Simulation summary

crystal; symmetry; observed; theory; result
BaLaAl2O6; P4/mmm; -; PET-OMat-S (machine-learned potential); "shear modulus (Hill average) 78.68 GPa; Young's modulus (Hill average) 203.4 GPa; elastic constant C11 230.5 GPa; elastic constant C12 134.2 GPa; elastic constant C13 122.5 GPa; elastic constant C33 254.3 GPa"
cubic Hf2Co6B; Fm-3m; -; MACE-MPA-0 (machine-learned potential); "shear modulus (Hill average) 78.85 GPa; Young's modulus (Hill average) 206.9 GPa; elastic constant C11 267.7 GPa; elastic constant C12 140.7 GPa; elastic constant C44 91.14 GPa; Poisson's ratio (Hill average) 0.312"
cubic ZrIrCo4; F-43m; -; PET-OMat-S (machine-learned potential); "shear modulus (Hill average) 77.12 GPa; Young's modulus (Hill average) 203.8 GPa; elastic constant C11 288.6 GPa; elastic constant C12 140.2 GPa; elastic constant C44 79.12 GPa; Poisson's ratio (Hill average) 0.321"
ZnTe; -; shear modulus 23.5 GPa, Young's modulus 61.1 GPa, C11 71.1 GPa (B3, single crystal, 295 K), C12 40.8 GPa (zincblende, 298 K), C44 31.3 GPa (298 K), Poisson's ratio 0.3; MACE-MPA-0 (machine-learned potential); "shear modulus (Hill average) 20.50 GPa; Young's modulus (Hill average) 53.57 GPa; elastic constant C11 62.66 GPa; elastic constant C12 37.95 GPa; elastic constant C44 28.78 GPa; Poisson's ratio (Hill average) 0.307"